Relaxed structures from a DFT study of In on Si's site near the interface of amorphous SiO2 on amorphous InGaZnO4

They can include metastable forms and reference structures, such as a clean host or a free molecule. Learned potentials proposed many of the starting structures, and made any amorphous part.

A periodic cell (Ga20In21O150Si34Zn20, charge +1), relaxed in r2SCAN:
245
Lattice="11 0 0 0 11 0 0 0 26.3236" pbc="T T T"
Si 9.415 10.114 0.087
O 9.99 0.576 0.231
O 7.747 10.112 0.215
O 6.874 1.937 0.306
Si 2.877 7.676 0.298
Zn 9.21 2.231 0.462
Zn 0.382 5.732 0.588
O 9.472 6.107 0.702
Ga 6.364 0.237 0.772
O 1.849 2.219 0.787
O 1.328 7.546 0.777
O 6.728 7.452 0.808
In 5.216 6.069 0.963
O 2.941 10.452 1.192
O 9.91 9.079 1.251
O 3.986 7.849 1.493
In 8.563 7.498 1.923
O 9.018 3.152 2.125
Ga 0.538 8.583 2.224
O 0.83 4.755 2.251
In 1.95 0.943 2.369
O 5.899 10.826 2.465
O 4.32 5.221 2.595
Zn 4.401 9.425 2.63
Zn 2.601 4.224 2.884
Ga 10.58 3.565 2.964
O 5.917 2.742 3.097
O 10.401 7.319 3.144
O 0.629 10.343 3.092
Zn 7.774 2.372 3.352
O 1.94 8.169 3.427
O 0.455 2.058 3.505
O 3.081 2.466 3.578
Zn 3.482 6.988 3.729
O 7.897 8.484 3.67
O 3.406 10.764 3.696
Ga 5.55 4.417 3.765
O 6.96 5.601 3.877
Zn 7.226 10.248 3.872
In 4.942 1.17 4.098
Zn 0.516 5.979 4.126
O 8.458 0.754 4.178
O 4.926 8.17 4.261
Ga 1.966 9.798 4.391
O 2.376 5.543 4.52
O 10.181 4.46 4.577
In 10.517 0.596 4.68
Zn 6.608 7.334 4.895
In 9.629 8.18 4.902
Ga 2.448 2.107 5.306
O 6.068 10.854 5.323
O 4.731 4.539 5.425
O 1.589 0.506 5.548
O 7.145 3.08 5.533
In 8.235 4.87 5.452
O 10.653 9.725 5.678
O 8.436 6.878 5.941
O 2.618 9 5.908
O 4.17 1.851 6.011
O 0.127 6.925 6.017
Zn 4.853 9.27 5.987
Ga 3.068 4.932 6.197
O 9.967 1.799 6.334
In 7.808 1.204 6.359
O 1.777 3.487 6.378
Zn 10.771 3.575 6.362
Ga 1.677 7.635 6.682
Ga 5.544 3.487 6.761
O 6.133 7.931 6.935
O 8.209 10.371 7.229
O 9.384 4.707 7.303
O 2.846 6.374 7.283
In 2.005 10.493 7.419
Ga 9.934 6.534 7.508
O 6.582 4.888 7.608
Zn 10.054 9.785 7.596
O 6.088 1.824 7.656
O 4.215 10.14 7.662
Ga 4.474 0.954 7.759
Ga 7.488 8.797 7.85
O 3.944 3.943 7.893
O 9.203 8.083 8.228
O 2.712 1.276 8.31
O 1.43 8.603 8.283
Zn 10.273 1.626 8.391
Ga 2.323 3.061 8.442
Zn 5.674 6.584 8.368
O 8.419 2.191 8.488
O 0.247 10.977 8.481
Ga 7.911 4.01 8.628
O 0.344 6.092 8.725
O 0.481 3.203 8.785
In 2.257 6.909 9.408
O 4.304 7.609 9.428
Ga 6.76 1.504 9.478
O 6.856 9.172 9.557
O 5.001 0.715 9.747
Ga 10.734 4.646 9.68
In 4.752 9.586 9.796
O 6.572 3.344 9.935
Zn 4.777 4.09 9.851
O 8.907 4.933 9.909
Zn 0.846 9.639 10.063
O 3.076 3.063 10.237
O 6.287 6.171 10.388
O 3.463 5.557 10.577
O 2.794 10.122 10.72
O 7.647 0.74 10.889
In 3.071 1.138 10.945
In 8.324 9.692 10.942
O 10.273 10.39 10.888
O 1.37 7.991 11.071
Ga 7.914 5.879 11.213
O 0.518 5.006 11.314
Ga 4.77 6.736 11.296
O 9.753 2.578 11.418
Zn 2.33 4.267 11.546
O 8.959 7.329 11.654
Ga 10.551 0.958 11.86
In 7.737 2.68 11.868
O 1.248 1.664 11.971
O 4.775 8.541 11.963
O 5.691 2.559 12.326
In 0.129 6.939 12.352
Zn 10.571 3.883 12.629
O 7.601 4.683 12.579
In 2.692 8.964 12.699
O 7.598 9.523 12.879
O 3.579 1.129 13.014
O 4.574 5.752 13.028
O 9.906 0.114 13.434
O 2.197 6.912 13.354
Si 5.082 1.558 13.486
O 2.459 4.211 13.467
Zn 8.52 7.919 13.541
Ga 5.764 9.225 13.481
O 5.927 0.172 13.589
O 10.296 5.542 13.677
O 10.417 8.447 13.673
O 1.372 10.227 13.694
Zn 7.897 0.24 13.889
In 5.932 4.237 13.882
Si 3.126 5.674 13.861
In 1.911 2.058 14.01
O 8.22 2.175 14.056
O 10.866 2.728 14.137
Si 10.849 9.941 14.117
O 6.588 7.711 14.292
O 4.074 9.243 14.443
O 5.05 2.541 14.741
Si 9.49 2.625 15
Si 9.796 5.544 15.217
O 8.647 6.714 15.34
O 3.467 5.739 15.436
O 6.398 5.287 15.516
Si 6.989 6.744 15.545
O 9.161 4.107 15.579
O 10.456 10.087 15.696
O 2.047 2.055 16.001
Si 4.067 9.726 16.014
O 9.772 1.622 16.233
O 0.025 5.886 16.197
O 5.425 10.592 16.163
O 7.949 10.845 16.256
O 2.789 10.588 16.456
Si 9.554 0.067 16.601
O 4.418 3.781 16.937
Si 3.63 5.163 16.945
O 6.648 7.464 16.941
O 4.212 8.494 17.034
Si 6.563 0.234 17.082
Si 2.49 1.044 17.151
O 6.343 1.823 17.243
O 2.137 4.968 17.547
Si 0.632 5.536 17.646
Si 5.022 2.598 17.825
Si 5.273 7.543 17.796
O 4.489 6.144 17.913
O 3.835 1.496 17.97
O 9.896 10.788 18.142
O 1.314 0.871 18.262
O 10.667 4.464 18.382
O 0.666 6.905 18.505
O 6.613 10.563 18.544
Si 10.931 0.659 19.053
O 5.531 3.262 19.227
O 5.794 8.133 19.217
O 10.127 2.039 19.337
O 2.743 8.143 19.622
Si 10.48 3.563 19.702
Si 6.004 9.665 19.73
Si 1.388 7.283 19.887
O 4.503 10.108 20.175
O 3.282 3.775 20.362
O 0.203 10.893 20.444
Si 4.865 3.951 20.52
O 0.812 3.494 20.581
O 9.329 4.231 20.664
O 1.742 5.958 20.744
O 0.408 8.256 20.739
O 5.115 5.529 20.776
Si 3.5 8.995 20.785
O 6.959 9.822 21.017
Si 2.011 4.398 21.134
Si 0.762 9.709 21.376
O 2.361 9.795 21.616
O 4.279 7.933 21.721
O 5.423 3.173 21.825
Si 5.154 6.598 22
O 6.737 7.012 22.021
Si 9.09 4.033 22.239
O 8.001 2.876 22.475
Si 7.006 10.387 22.535
O 6.311 0.846 22.638
O 2.168 4.259 22.717
Si 6.474 2.431 22.752
O 9.118 8.005 22.792
O 0.078 9.79 22.836
O 8.576 10.594 22.931
O 10.466 3.728 23.014
O 8.568 5.386 23.025
Si 7.958 6.917 23.019
O 4.701 5.992 23.425
Si 9.617 9.447 23.378
O 6.338 9.357 23.562
In 2.982 5.231 24.233
O 6.155 2.92 24.277
Si 0.026 3.715 24.523
O 0.965 2.395 24.647
O 7.52 6.961 24.6
O 9.665 9.349 24.997
O 2.86 0.577 25.147
O 0.86 5.009 25.105
O 3.442 3.163 25.204
O 9.633 3.62 25.449
In 6.562 8.689 25.424
O 3.078 8.843 25.49
Si 2.205 1.998 25.586
In 8.344 5.308 25.567
Si 6.008 3.066 25.843
O 3.42 6.225 26.032
Si 3.474 10.349 26.012
O 5.131 10.359 26.008
O 4.396 2.979 26.318
O 6.494 4.56 26.313

A periodic cell (Ga20In21O150Si34Zn20, charge -1), relaxed in r2SCAN:
245
Lattice="11 0 0 0 11 0 0 0 26.3236" pbc="T T T"
O 6.349 4.442 0.142
Si 9.384 10.118 0.129
O 7.724 10.189 0.232
O 10.152 0.484 0.335
O 7.409 1.958 0.337
Zn 9.377 2.171 0.349
Si 2.822 7.767 0.26
O 5.003 1.912 0.418
Zn 0.331 5.785 0.576
Ga 6.23 0.445 0.72
O 1.274 7.601 0.747
O 9.405 6.05 0.761
O 6.682 7.404 0.835
O 2.105 2.436 0.895
In 5.119 6.063 0.907
O 2.936 10.473 1.173
O 9.832 9.033 1.275
O 3.93 7.883 1.482
In 8.506 7.455 1.952
O 9.262 3.132 2.07
Zn 2.716 3.873 2.174
Ga 0.479 8.611 2.197
In 1.985 0.92 2.314
O 0.954 4.818 2.278
O 5.913 10.857 2.44
O 4.202 5.175 2.552
Zn 4.439 9.464 2.553
Zn 7.842 2.339 3.001
Ga 10.721 3.6 2.998
O 10.396 7.298 3.144
O 0.608 10.391 3.067
O 6.019 2.771 3.163
O 1.895 8.208 3.367
O 3.18 2.451 3.498
O 0.619 2.115 3.617
Ga 5.493 4.43 3.727
Zn 3.464 7.033 3.657
O 7.897 8.508 3.666
O 3.422 10.741 3.684
O 6.919 5.606 3.807
Zn 7.258 10.29 3.778
In 4.957 1.178 4.04
Zn 0.625 6.011 4.036
O 8.465 0.825 4.089
O 4.939 8.19 4.215
Ga 1.969 9.805 4.358
In 10.509 0.618 4.636
O 10.247 4.506 4.579
Zn 6.598 7.348 4.85
O 2.34 6.036 4.921
In 9.625 8.143 4.899
Ga 2.39 2.12 5.17
In 8.268 4.878 5.343
O 6.117 10.884 5.288
O 4.7 4.548 5.406
O 1.581 0.481 5.525
O 10.551 9.764 5.644
O 7.14 3.165 5.672
O 4.11 1.829 5.946
O 8.344 6.873 5.882
O 2.613 8.97 5.87
Zn 4.854 9.298 5.922
O 0.059 6.968 6.084
In 7.765 1.216 6.274
O 9.938 1.822 6.297
O 1.769 3.49 6.318
Ga 3.083 4.926 6.259
Zn 10.756 3.601 6.374
Ga 1.779 7.473 6.529
Ga 5.559 3.523 6.752
O 6.089 7.973 6.941
O 9.331 4.744 7.294
O 8.168 10.453 7.314
In 1.976 10.436 7.373
O 2.881 6.317 7.451
Ga 9.929 6.552 7.546
O 6.042 1.815 7.637
Zn 10.019 9.779 7.551
O 4.21 10.148 7.619
Ga 4.417 0.972 7.659
O 6.475 4.932 7.711
Ga 7.443 8.842 7.83
O 3.921 3.872 7.872
O 9.144 8.098 8.21
O 1.427 8.563 8.227
O 2.674 1.23 8.305
Zn 10.217 1.598 8.33
Ga 2.284 3.014 8.401
Zn 5.619 6.631 8.367
O 8.389 2.22 8.482
O 0.216 10.961 8.456
Ga 7.882 4.036 8.594
O 0.442 3.195 8.729
O 0.289 6.096 8.789
Ga 6.73 1.503 9.426
In 2.227 6.928 9.406
O 4.29 7.635 9.478
O 6.821 9.167 9.557
Ga 10.709 4.612 9.685
In 4.722 9.617 9.75
O 4.97 0.722 9.751
Zn 4.747 4.095 9.792
O 6.538 3.333 9.937
O 8.882 4.886 9.935
Zn 0.833 9.614 9.995
O 3.029 3.061 10.21
O 6.288 6.201 10.425
O 3.466 5.557 10.579
O 2.768 10.116 10.721
O 7.624 0.745 10.854
In 3.069 1.135 10.918
In 8.305 9.708 10.893
O 10.271 10.356 10.888
O 1.35 7.99 11.085
Ga 7.905 5.87 11.22
O 0.507 4.972 11.319
Ga 4.759 6.749 11.297
O 9.75 2.545 11.426
Zn 2.335 4.272 11.533
O 8.97 7.304 11.662
Ga 10.554 0.926 11.847
In 7.721 2.693 11.803
O 1.245 1.634 11.979
O 4.749 8.54 11.996
In 0.113 6.917 12.345
O 5.698 2.555 12.352
Zn 10.568 3.851 12.627
O 7.601 4.668 12.588
In 2.677 8.958 12.687
O 7.579 9.521 12.836
O 3.58 1.125 13.006
O 4.566 5.75 13.049
O 9.908 0.093 13.434
O 2.185 6.896 13.374
Si 5.075 1.556 13.501
O 2.453 4.196 13.461
Zn 8.509 7.93 13.52
Ga 5.75 9.227 13.48
O 5.922 0.169 13.612
O 10.274 5.516 13.665
O 10.405 8.425 13.69
O 1.368 10.2 13.724
Zn 7.896 0.243 13.818
In 5.928 4.228 13.875
Si 3.118 5.657 13.873
In 1.915 2.049 14.007
O 8.221 2.159 14.042
Si 10.841 9.92 14.13
O 10.87 2.716 14.151
O 6.612 7.74 14.32
O 4.07 9.253 14.459
O 5.025 2.542 14.756
Si 9.481 2.604 14.993
Si 9.785 5.515 15.204
O 8.65 6.693 15.356
O 6.382 5.295 15.506
O 3.455 5.689 15.453
O 9.138 4.084 15.572
Si 6.996 6.742 15.554
O 10.435 10.072 15.707
O 2.064 2.046 16.003
Si 4.069 9.734 16.024
O 9.767 1.609 16.233
O 0.037 5.826 16.162
O 5.411 10.621 16.187
O 7.938 10.842 16.292
O 2.783 10.577 16.479
Si 9.542 0.058 16.615
O 4.437 3.783 17.027
Si 3.624 5.151 16.977
O 6.657 7.441 16.963
O 4.233 8.497 17.032
Si 6.557 0.242 17.11
Si 2.489 1.039 17.163
O 6.338 1.83 17.293
O 2.125 4.955 17.57
Si 0.623 5.545 17.635
Si 5.278 7.544 17.811
Si 5.019 2.583 17.909
O 4.471 6.159 17.926
O 3.824 1.484 18.001
O 9.898 10.786 18.155
O 1.306 0.87 18.265
O 10.637 4.52 18.412
O 0.663 6.979 18.387
O 6.607 10.563 18.567
Si 10.926 0.668 19.065
O 5.799 8.14 19.226
O 10.125 2.055 19.313
O 5.519 3.181 19.341
O 2.732 8.195 19.564
Si 10.473 3.576 19.714
Si 1.377 7.326 19.787
Si 5.997 9.67 19.758
O 4.492 10.114 20.18
O 0.834 3.487 20.536
O 3.3 3.76 20.475
O 1.739 5.956 20.537
O 0.201 10.908 20.46
Si 4.885 3.91 20.64
O 9.335 4.201 20.703
O 0.391 8.268 20.669
O 5.175 5.493 20.797
Si 3.491 8.987 20.771
O 6.942 9.836 21.043
Si 1.986 4.451 21.108
Si 0.745 9.694 21.373
O 2.346 9.765 21.612
O 4.282 7.903 21.661
O 5.42 3.169 21.976
Si 5.178 6.588 22.01
O 6.755 7.02 22.048
Si 9.096 3.996 22.289
O 7.998 2.842 22.497
Si 7.017 10.376 22.576
O 6.313 0.828 22.713
O 2.004 4.496 22.682
O 0.07 9.733 22.833
Si 6.489 2.414 22.898
O 9.114 7.966 22.857
O 8.601 10.576 22.915
O 10.474 3.667 23.044
O 8.558 5.355 23.029
Si 7.949 6.876 23.082
O 4.709 6.001 23.418
Si 9.61 9.417 23.41
O 6.394 9.314 23.59
In 3.022 5.167 24.252
O 6.28 2.858 24.442
Si 0.034 3.77 24.565
O 7.489 6.902 24.658
O 0.971 2.483 24.864
O 9.642 9.36 25.024
O 0.795 5.113 25.109
O 2.896 0.737 25.203
O 3.466 3.425 25.207
O 9.614 3.668 25.443
In 6.579 8.719 25.496
O 2.978 8.95 25.465
Si 2.43 2.272 25.602
In 8.207 5.216 25.685
O 3.381 6.335 25.986
O 5.12 10.265 26.014
Si 3.472 10.441 25.98
Si 6.118 2.837 26.054

A periodic cell (Ga20In21O150Si34Zn20, net moment 1 μB), relaxed in r2SCAN:
245
Lattice="11 0 0 0 11 0 0 0 26.3236" pbc="T T T"
O 6.446 4.508 0.04
Si 9.424 10.086 0.095
O 7.757 10.091 0.209
O 10.047 0.52 0.281
O 7.153 1.905 0.324
Si 2.867 7.714 0.296
Zn 9.251 2.187 0.391
O 4.679 2.447 0.354
Zn 0.357 5.745 0.559
Ga 6.388 0.279 0.747
O 9.435 6.083 0.713
O 1.855 2.309 0.815
O 6.693 7.441 0.82
O 1.315 7.576 0.77
In 5.181 6.044 0.912
O 2.995 10.47 1.217
O 9.89 9.043 1.266
O 3.957 7.849 1.521
In 8.532 7.473 1.929
O 9.132 3.125 2.09
O 0.86 4.797 2.244
Ga 0.521 8.587 2.22
In 1.986 0.97 2.325
O 5.925 10.854 2.45
O 4.34 5.218 2.588
Zn 4.421 9.461 2.59
Zn 2.636 4.2 2.79
Ga 10.651 3.573 2.958
O 5.993 2.757 3.138
O 10.389 7.309 3.144
O 0.645 10.368 3.08
Zn 7.832 2.338 3.205
O 1.906 8.165 3.443
O 0.55 2.099 3.577
O 3.141 2.476 3.557
Zn 3.491 7.005 3.669
O 7.891 8.487 3.677
O 3.434 10.768 3.712
Ga 5.574 4.431 3.761
Zn 7.242 10.262 3.843
O 6.983 5.62 3.869
In 4.963 1.191 4.085
Zn 0.558 6.002 4.091
O 8.476 0.773 4.152
O 4.927 8.187 4.255
Ga 1.988 9.81 4.37
O 2.403 5.552 4.498
O 10.218 4.47 4.571
In 10.532 0.61 4.661
Zn 6.604 7.341 4.891
In 9.634 8.176 4.891
Ga 2.431 2.112 5.253
O 6.104 10.878 5.315
O 4.754 4.559 5.426
In 8.276 4.868 5.411
O 1.589 0.502 5.546
O 7.148 3.126 5.611
O 10.59 9.753 5.684
O 8.451 6.869 5.946
O 2.608 9.011 5.903
O 4.15 1.844 5.996
O 0.131 6.941 6.014
Zn 4.857 9.291 5.96
Ga 3.075 4.94 6.163
In 7.802 1.22 6.33
O 9.967 1.809 6.324
O 1.792 3.486 6.366
Zn 10.784 3.583 6.353
Ga 1.684 7.639 6.676
Ga 5.567 3.522 6.773
O 6.14 7.951 6.925
O 9.387 4.714 7.306
O 2.837 6.363 7.28
O 8.177 10.439 7.323
In 2.002 10.503 7.408
Ga 9.92 6.553 7.487
Zn 10.03 9.821 7.595
O 4.223 10.149 7.644
Ga 4.468 0.968 7.726
O 6.08 1.834 7.657
O 6.563 4.922 7.666
O 3.954 3.944 7.893
Ga 7.479 8.821 7.851
O 9.197 8.107 8.218
O 2.715 1.273 8.325
O 1.45 8.611 8.286
Zn 10.27 1.639 8.373
Ga 2.33 3.064 8.418
Zn 5.677 6.604 8.372
O 8.422 2.209 8.491
O 0.248 10.988 8.483
Ga 7.916 4.022 8.624
O 0.329 6.123 8.725
O 0.488 3.216 8.77
In 2.259 6.907 9.398
O 4.305 7.612 9.425
Ga 6.767 1.497 9.455
O 6.841 9.134 9.571
O 5.004 0.711 9.746
Ga 10.734 4.661 9.657
Zn 4.783 4.093 9.831
In 4.744 9.593 9.777
O 6.576 3.334 9.944
O 8.909 4.927 9.922
Zn 0.85 9.631 10.048
O 3.077 3.069 10.23
O 6.284 6.169 10.412
O 3.461 5.564 10.578
O 2.792 10.119 10.722
O 7.645 0.727 10.875
In 3.077 1.14 10.924
In 8.319 9.679 10.928
O 10.274 10.363 10.89
O 1.375 7.985 11.076
Ga 7.912 5.873 11.222
O 0.518 5.001 11.3
Ga 4.766 6.735 11.304
O 9.748 2.555 11.415
Zn 2.332 4.268 11.536
O 8.958 7.325 11.656
Ga 10.55 0.938 11.848
In 7.73 2.677 11.845
O 1.246 1.643 11.963
O 4.764 8.534 11.973
O 5.693 2.554 12.338
In 0.128 6.931 12.345
Zn 10.571 3.868 12.605
O 7.601 4.672 12.585
In 2.687 8.96 12.698
O 7.59 9.515 12.87
O 3.578 1.125 13.005
O 4.567 5.744 13.038
O 9.907 0.101 13.431
O 2.192 6.902 13.371
Si 5.077 1.553 13.492
O 2.449 4.201 13.46
Zn 8.516 7.917 13.539
Ga 5.758 9.221 13.482
O 5.922 0.166 13.595
O 10.273 5.527 13.65
O 10.414 8.433 13.678
O 1.37 10.214 13.708
Zn 7.894 0.235 13.863
In 5.93 4.227 13.881
Si 3.12 5.66 13.869
In 1.908 2.048 13.998
O 8.218 2.161 14.043
O 10.866 2.724 14.127
Si 10.844 9.929 14.122
O 6.592 7.716 14.308
O 4.073 9.246 14.448
O 5.038 2.537 14.749
Si 9.487 2.612 14.984
Si 9.789 5.524 15.194
O 8.648 6.7 15.341
O 3.465 5.699 15.445
O 6.392 5.282 15.514
O 9.148 4.092 15.563
Si 6.99 6.736 15.551
O 10.437 10.073 15.699
O 2.062 2.048 15.99
Si 4.067 9.729 16.018
O 0.04 5.847 16.15
O 9.774 1.613 16.218
O 5.414 10.611 16.173
O 7.938 10.85 16.269
O 2.781 10.577 16.464
Si 9.544 0.063 16.603
O 4.427 3.776 16.999
Si 3.623 5.15 16.967
O 6.654 7.444 16.955
O 4.229 8.494 17.029
Si 6.556 0.236 17.1
Si 2.485 1.039 17.149
O 6.334 1.823 17.286
O 2.123 4.958 17.555
Si 0.625 5.555 17.622
Si 5.275 7.539 17.805
Si 5.011 2.582 17.887
O 4.474 6.15 17.92
O 3.821 1.48 17.986
O 9.887 10.795 18.145
O 1.297 0.876 18.246
O 10.633 4.533 18.394
O 0.672 6.98 18.388
O 6.609 10.549 18.554
Si 10.917 0.685 19.046
O 5.795 8.128 19.225
O 10.112 2.072 19.289
O 5.503 3.2 19.314
O 2.739 8.185 19.574
Si 10.45 3.593 19.693
Si 6.005 9.658 19.75
Si 1.372 7.333 19.792
O 4.507 10.104 20.194
O 3.258 3.776 20.414
O 0.192 10.938 20.447
O 0.791 3.508 20.55
Si 4.841 3.917 20.601
O 1.705 5.974 20.583
O 0.384 8.295 20.648
O 9.295 4.22 20.668
O 5.127 5.497 20.803
Si 3.488 8.989 20.777
O 6.962 9.823 21.031
Si 1.965 4.453 21.102
Si 0.742 9.721 21.348
O 2.34 9.787 21.596
O 4.248 7.901 21.694
O 5.356 3.159 21.936
Si 5.141 6.582 22.019
O 6.718 7.02 22.034
Si 9.057 4.013 22.249
O 7.948 2.871 22.468
Si 6.993 10.377 22.559
O 6.292 0.83 22.665
O 2.035 4.447 22.682
Si 6.442 2.415 22.839
O 9.099 7.986 22.805
O 0.056 9.763 22.805
O 10.431 3.688 23.012
O 8.54 5.372 23.021
Si 7.936 6.899 23.038
O 8.563 10.577 22.961
O 4.691 5.986 23.439
Si 9.609 9.424 23.387
O 6.324 9.331 23.566
In 3.005 5.139 24.267
O 6.206 2.854 24.384
Si 0.004 3.713 24.525
O 7.5 6.941 24.62
O 0.923 2.399 24.714
O 9.691 9.327 25.002
O 3.376 3.257 25.126
O 0.801 5.03 25.1
O 2.844 0.637 25.191
O 9.591 3.619 25.429
In 6.543 8.685 25.44
O 3.086 8.897 25.511
Si 2.278 2.132 25.595
In 8.286 5.263 25.593
Si 6.042 2.946 25.975
O 3.405 6.271 26.02
Si 3.49 10.415 26.014
O 5.154 10.376 26.003

A periodic cell (Ga20In21O150Si34Zn20, charge -1), relaxed in r2SCAN:
245
Lattice="11 0 0 0 11 0 0 0 26.3236" pbc="T T T"
O 7.452 9.689 0.041
O 4.426 10.358 0.039
Si 9.117 9.989 0.117
Si 2.768 7.361 0.158
O 6.509 1.645 0.281
O 6.561 4.262 0.261
O 4.258 3.405 0.411
O 6.742 6.948 0.468
O 1.841 1.981 0.645
Zn 8.6 2.143 0.577
Ga 6.09 10.875 0.595
O 9.352 0.448 0.667
Zn 0.259 5.483 0.664
O 1.241 7.201 0.701
In 5.058 5.688 0.853
O 9.395 5.817 0.878
O 1.878 9.916 0.959
O 9.791 8.881 1.125
O 3.966 7.609 1.268
Zn 2.821 3.508 1.825
In 8.508 7.349 1.875
Ga 0.575 8.528 1.984
In 1.707 0.652 2.223
O 0.972 4.475 2.225
O 8.982 3.014 2.273
O 5.909 10.551 2.393
Zn 4.497 9.077 2.523
O 4.144 5.096 2.639
Ga 10.614 3.404 2.966
O 10.454 7.204 3.055
O 5.882 2.596 3.16
O 1.963 8.009 3.226
O 0.458 10.132 3.184
O 3.034 2.17 3.281
O 3.325 10.49 3.285
Zn 7.726 2.279 3.492
O 0.477 1.902 3.586
Zn 3.448 6.755 3.62
O 7.903 8.392 3.566
Ga 5.442 4.289 3.721
O 6.903 5.428 3.785
In 4.817 0.922 3.865
Zn 0.661 5.856 3.875
Zn 7.206 10.147 3.854
O 4.92 7.959 4.172
Ga 1.994 9.586 4.247
O 8.396 0.642 4.319
O 10.262 4.404 4.532
In 10.485 0.423 4.725
Zn 6.619 7.213 4.749
In 9.689 8.025 4.808
Ga 2.303 2.013 5.016
O 2.271 5.926 4.962
O 5.911 10.675 5.237
In 8.304 4.835 5.308
O 1.638 0.309 5.418
O 4.691 4.45 5.414
O 7.2 3.058 5.6
O 4.06 1.727 5.731
O 8.308 6.837 5.786
O 2.643 8.837 5.801
O 10.514 9.609 5.751
Zn 4.825 9.091 5.926
O 0.041 6.872 6.096
O 1.76 3.36 6.228
O 10.011 1.734 6.342
Zn 10.775 3.534 6.334
Ga 3.061 4.795 6.27
In 7.835 1.162 6.412
Ga 1.789 7.334 6.481
Ga 5.593 3.47 6.729
O 6.079 7.877 6.983
O 9.341 4.684 7.265
In 1.952 10.324 7.312
Ga 4.385 0.86 7.351
O 8.167 10.36 7.362
O 2.914 6.22 7.45
O 5.978 1.734 7.602
Ga 9.981 6.47 7.581
Zn 10.021 9.625 7.632
O 4.214 10.057 7.615
O 6.501 4.854 7.675
O 3.915 3.757 7.841
Ga 7.43 8.751 7.859
O 2.724 1.129 8.178
O 9.111 7.961 8.248
O 1.439 8.47 8.179
Zn 10.248 1.527 8.36
O 8.367 2.156 8.438
Ga 2.311 2.877 8.421
Zn 5.624 6.558 8.383
O 0.229 10.864 8.47
Ga 7.914 3.991 8.578
O 0.475 3.107 8.753
O 0.335 5.997 8.802
Ga 6.645 1.476 9.447
In 2.257 6.884 9.397
O 4.308 7.612 9.504
O 6.852 9.165 9.587
Ga 10.767 4.528 9.732
In 4.735 9.606 9.749
Zn 4.735 4.042 9.772
O 4.996 0.671 9.917
O 6.539 3.314 9.909
O 8.925 4.819 9.928
Zn 0.895 9.632 10.042
O 3.037 2.996 10.216
O 6.363 6.211 10.403
O 3.543 5.508 10.585
O 7.68 0.803 10.825
O 2.794 10.121 10.793
In 8.358 9.797 10.855
O 10.339 10.41 10.948
In 3.186 1.121 11.06
O 1.399 7.977 11.064
Ga 7.988 5.892 11.19
O 0.564 4.965 11.35
Ga 4.826 6.745 11.291
O 9.831 2.558 11.461
Zn 2.387 4.248 11.558
O 9.069 7.295 11.667
In 7.783 2.722 11.774
Ga 10.663 0.959 11.936
O 4.832 8.551 11.995
O 1.353 1.655 12.082
O 5.777 2.633 12.395
In 0.188 6.951 12.371
O 7.718 4.692 12.575
Zn 10.563 3.92 12.668
In 2.775 8.974 12.726
O 7.691 9.585 12.811
O 3.684 1.21 13.138
O 4.678 5.801 13.069
O 2.288 6.94 13.37
Ga 5.881 9.278 13.435
O 10.023 0.133 13.525
O 2.575 4.255 13.491
Zn 8.598 7.974 13.495
O 6.056 0.243 13.61
Si 5.204 1.63 13.571
O 10.375 5.581 13.732
O 10.473 8.457 13.75
Zn 8.019 0.308 13.84
O 1.464 10.17 13.796
In 6.074 4.3 13.918
Si 3.233 5.719 13.895
In 2.014 2.173 14.098
O 8.336 2.224 14.089
O 10.969 2.806 14.17
Si 10.935 9.937 14.222
O 6.744 7.801 14.307
O 4.273 9.329 14.47
O 5.216 2.61 14.834
Si 9.597 2.68 15.034
Si 9.88 5.597 15.273
O 8.743 6.764 15.423
O 6.463 5.402 15.545
O 3.538 5.814 15.481
O 9.244 4.155 15.629
Si 7.095 6.843 15.584
O 10.53 10.122 15.805
Si 4.293 9.911 15.996
O 2.163 2.265 16.101
O 0.111 5.938 16.241
O 5.62 10.809 16.221
O 9.964 1.7 16.256
O 3.027 10.837 16.28
O 8.093 0.023 16.449
Si 9.704 0.178 16.715
Si 3.71 5.345 17.032
O 6.745 7.597 16.964
Si 2.702 1.181 17.142
O 4.516 3.97 17.088
O 4.362 8.736 17.089
Si 6.699 0.459 17.213
O 6.472 2.052 17.444
O 2.215 5.215 17.653
Si 0.729 5.846 17.723
Si 5.392 7.75 17.847
O 3.982 1.656 18.043
Si 5.127 2.811 18.01
O 4.572 6.369 17.96
O 1.615 0.694 18.231
O 10.092 0.015 18.27
O 0.815 7.372 18.284
O 10.758 4.965 18.682
O 6.709 10.776 18.666
Si 0.254 0.869 19.043
O 10.8 2.402 19.032
O 5.931 8.338 19.262
O 5.493 3.493 19.455
O 2.874 8.422 19.648
Si 1.399 7.755 19.738
Si 10.656 3.793 19.798
Si 6.109 9.86 19.84
O 4.611 10.302 20.274
O 3.239 4.366 20.368
O 0.442 8.801 20.518
O 0.469 0.39 20.566
O 9.231 3.754 20.591
O 1.506 6.4 20.572
Si 4.79 4.19 20.751
O 0.782 3.969 20.94
Si 3.625 9.173 20.883
O 7.03 10.037 21.141
Si 1.999 5.006 21.197
O 5.329 5.625 21.286
Si 0.898 10.084 21.412
O 2.482 9.953 21.722
O 4.447 8.096 21.761
O 4.977 3.174 21.998
O 7.029 7.359 22.028
Si 8.963 4.098 22.142
O 9.098 5.707 22.271
Si 5.461 6.925 22.265
O 7.506 3.596 22.647
O 6.433 1.136 22.681
O 2.409 5.317 22.698
O 9.385 8.319 22.696
Si 7.059 10.644 22.655
Si 8.407 7.053 22.793
O 0.181 10.156 22.846
Si 6.175 2.689 22.949
O 8.642 10.853 22.98
O 10.1 3.476 23.112
Si 9.735 9.745 23.392
O 6.34 9.721 23.741
O 5.298 6.733 23.87
O 8.106 6.861 24.397
O 2.716 2.609 24.479
O 5.715 2.967 24.477
In 2.516 4.579 24.514
Si 10.479 3.325 24.672
O 0.2 1.902 24.916
O 2.225 0.142 25.025
In 6.432 8.131 24.999
O 9.747 9.615 24.994
O 0.455 4.542 25.219
O 2.864 8.52 25.347
Si 1.77 1.666 25.35
O 9.065 3.417 25.488
In 8.11 5.301 25.742
O 3.249 5.889 25.931
Si 2.878 10.03 25.983
Si 5.664 2.966 26.095
